According to GGA-PBEsol, wurtzite GaN with La on 33.3% of the cation sites ((0001) film at -2% biaxial strain, one quasi-random Ga32La16N48 cell) (remark: not checked against measurements) has a static permittivity perpendicular to c (at fixed strain) of 18.30 and a static permittivity along c (at fixed strain) of 20.42.
According to HSE06-D3//r2SCAN+rVV10, MeSO3H adsorbed on α-cristobalite SiO2(101) with 4.9 single silanols per nm² (molecular adsorbate, areal density 0.61 nm⁻²) (remark: the same calculation in r2SCAN+rVV10 missed its lab check) has an adsorption energy (negative if bound) of -1.06 eV.
At the r2SCAN molecular dynamics level, one impact of a neutral 50 eV Ar atom on Cl-passivated 2×1 Si(100) surface with each dimer atom capped by a single Cl (incident at 75° from the normal, on a line that passes 0.97 Å from Cl 1.9 Å above the top and 0.70 Å from Cl 1.9 Å above the top, slab at 0 K, at the moment of the greatest force on the projectile) (remark: one trajectory, not a mean) shows a force on the projectile of 17.5 eV/Å, a distance from the projectile to the nearest Cl atom of 1.86 Å, a depth of the projectile (below the host's highest atom, negative above it) of -3.66 Å and a kinetic energy of the projectile of 41.87 eV.
At the B2GP-PLYP-D3(BJ)//ωB97X-D3(BJ) level, the gas-phase dissociative electron attachment e⁻ + C2F2 → C2F + F⁻ (parent molecule: difluoroacetylene) (remark: not checked against measurements) shows a thermochemical threshold energy at 0 K of 2.03 eV.
At the LC-ωPBE-D3(BJ)/SMD//B3LYP-D4 with no outer waters level, the aqueous conversion of [WO₄]²⁻ to [WO₂(C₄H₃O₆)(OH)(H₂O)]²⁻ by uptake of one neutral C₄H₆O₆ molecule (ligand, in any protonation state: L-tartrate) (remark: not checked against measurements, and ωB97M-V/SMD's mean absolute error on binding constants is 8.1 log units) shows a log10 of the equilibrium constant at 25 °C of 13.6.
At the r2SCAN on r2SCAN+rVV10 geometries level, a free-standing ZrO₂ slab (parent phase: polar orthorhombic Pca21, orientation: (100), cation layers: 6) (polar along c, each face carrying 1 H₂O per 26 Å² surface cell) (remark: not checked against measurements; sensitive to the arrangement of H) shows a magnitude of the difference between its faces' vacuum levels of 0.00 eV.
At the ωB97M-V//ωB97X-D3(BJ) level, the gas-phase dissociation GeF4(NH3) → GeF4 + NH3 (remark: not checked against measurements) shows a bond dissociation energy at 0 K of 0.72 eV.
According to rev-vdW-DF2//r2SCAN+rVV10, the reaction Zr(acac)* + F* + Hacac(g) → Zr(acac)2* + HF(g) at a top Zr atom (originally bonded to already come out onto the surface, 6.4 Å from its site, and has 6 F) on surface-fluorinated monoclinic ZrO₂(1̄11) (F coverage: 18.0 atoms/nm²) (1.33 nm² supercell with the surface rebuilt) (remark: not checked against measurements; crowded by its periodic images; includes a rearrangement of the surface; the surface has many rebuilt forms, and lower ones may exist; the surface is metastable, as it has a lower form) has a reaction energy of the ligand's uptake of -0.52 eV.